Calculated properties

r2SCAN+rVV10//rev-vdW-DF2 gives Mo(C6H6)2(a) → Mo(C6H6)(a) + C6H6(a) on the molybdenum (321) surface (remark: this method puts whole depositions too far uphill) a reaction energy with each species adsorbed separately of -1.30 eV. HSE06 at r2SCAN's lattice gives the complex formed by N replacing O and N replacing O in ZnGaInO4 [P2/m] (Ga and Zn ordered in rows, charge +2, C1 symmetry, local vibrational mode: the only one, mainly a stretch of N-N) (remark: its lab check passed, but had no case like this; the ground state's spin is unsure) a harmonic vibrational frequency of 1441 cm-1. r2SCAN predicts that an In atom (bonded to 5 O; 2.73 Å from the defect) at an O vacancy holding two H (charge +2; as one H on metal and a hydroxyl; the missing O was bonded to 3 In and 1 Zn; nearest metals Zn at 1.9 Å, In at 2.2 Å, In at 2.2 Å, In at 2.7 Å and Zn at 3.3 Å) in a-In-Zn-O (cation ratio In:Zn = 1:1) (remark: not checked against measurements; a learned potential made the glass; the structure isn't a minimum in HSE06; without the cell's charged background, about 0.2 eV higher per unit of positive charge; with the core hole its sign may differ) has an In 1s binding energy shift without final-state effects, relative to the In average in the defect-free film of 0.65 eV and an initial-state contribution to the In 1s binding energy shift, referenced to the same atom with no defect present of 0.27 eV. harmonic transition-state theory on r2SCAN+rVV10//rev-vdW-DF2 gives the reaction Rh(acac)(CO)2* + H* → Rh(CO)2* + Hacac* on Rh(211) (Hacac: acetylacetone (enol), acac: acetylacetonate) (remark: the same calculation in rev-vdW-DF2 missed its lab check on barriers; the slab's lower magnetic state isn't used) a log10 of the forward rate constant in site⁻¹ s⁻¹ at 200 °C and unit coverages of 3.1, a log10 of the forward rate constant in site⁻¹ s⁻¹ at 300 °C and unit coverages of 4.9, a log10 of the forward rate constant in site⁻¹ s⁻¹ at 400 °C and unit coverages of 6.1 and a log10 of the site-normalized backward rate constant in s⁻¹ at unit coverages, 300 °C of 6.6.